Simulation summary

Compound; Space group; System; Functional; Electron affinity [eV]
Mg2ZnO3; Immm; (001) surface, 18.2 Å film; r²SCAN; 2.5